tetragonal AuIn$_2$Ti$_3$ in P4/mmm, No. 123
functional: PBEsol
volume per atom: 18 Å³/atom

ScRh4Ga3 in R-3m
functional: vdW-DF-cx
DOS within ~0.2 eV of E$_F$: 0.328 states/eV per atom